Computed values

wurtzite Zn0.67Mg0.33O with Ga on 8.33% of the cation sites and compensating vacancies on 4.17% of the cation sites, stress-free, one quasi-random Zn26Mg16Ga4O48 cell by LDA (remark: not checked against measurements) → square of the thickness-mode electromechanical coupling factor kt 21.5 %
amorphous SiO2 surface with 4.1 OH groups per nm², gain peak (mostly the O-H stretch of hydrogen-bonded OH bonded to Si) in the infrared difference spectrum (after less before, reacting groups only, field normal to the surface, 20 cm-1 line width) of the step (O)2Hf(NEtMe)2* + H2O → (O)2Hf(NEtMe)(OH)* + HNEtMe (earlier: Hf(NEtMe)4 binds at O-H and loses NEtMe as HNEtMe, then the grafted group loses NEtMe as HNEtMe to another O-H), simulation cell of 1.5 nm² by r²SCAN+rVV10 (remark: such values missed their lab check in r2SCAN+rVV10; one small patch, and a learned potential made the glass; the product may have lower forms) → harmonic normal-mode frequency 3506 cm⁻¹
amorphous In-Ga-Zn oxide (In:Ga:Zn = 1:4:1), Ga atom (bonded to 5 O; 2.59 Å from the defect) at an O vacancy holding two H (charge +2; as one H on metal and a hydroxyl; the missing O was bonded to 3 Ga and 1 Zn; nearest metals Ga at 1.8 Å, Ga at 2.0 Å, Ga at 2.4 Å, Zn at 2.7 Å and Ga at 3.5 Å) by r²SCAN (remark: such values missed their lab check; a learned potential made the glass; the sign means little, as η is near 1) → gallium-71 quadrupolar coupling C_Q -13.6 MHz, quadrupole asymmetry parameter η 0.92
unmodified aluminum (111), ordered monolayer of the sulfonic acid C6H6O3S (R-SO3H → RSO3* + ½ H2, R = phenyl) by optB88-vdW on rev-vdW-DF2 geometries (remark: this kind of calculation missed its lab check) → surface coverage that minimizes the energy per molecule (out of 3.63, 4.15 and 4.84) 4.84 molecules/nm²
an adatom of In on free-standing monolayer 1T-HfSe2 by dielectric-dependent range-separated hybrid r²SCAN → favored charge state with the Fermi energy at the gap centre 1 e, most positive stable charge state 1 e, most negative thermodynamically stable charge 0.00 e
wurtzite gallium mononitride (P63mc), defect pair of substitutional Li on the Ga site and substitutional Mn on the Ga site, charge -2, spin 2, about Cs symmetry, nucleus: Ga with 4 N at 1.89 to 1.96 Å, 3.15 Å from the atom with the most spin, mean of 2 alike by HSE → ⁶⁹Ga quadrupole coupling constant -15.7 MHz, η 0.09, ∫(ρ↑ − ρ↓) dV over the atom's Voronoi cell 0.015 electrons, s-orbital spin population in the atom's PAW sphere 0.007 electrons, Np↑ − Np↓ in the atom's PAW sphere 0.012 electrons
Nb4N3 (I4/mmm), Fe migration by the vacancy mechanism, on Nb's site, paired with a vacancy of Nb by PBEsol on r²SCAN geometries (remark: the same calculation in r2SCAN missed its lab check) → Ea for diffusion at constant cv 3.15 eV
R3m-structured InGaZnO4 with 4.9×10²⁰ Ge atoms per cubic centimeter in place of 4% of its In atoms, gallium and zinc occupying different crystal layers, neutral dopant superlattice, r2SCAN cell parameters of the undoped host, SOC excluded by r²SCAN (remark: not checked against measurements) → n/ND 1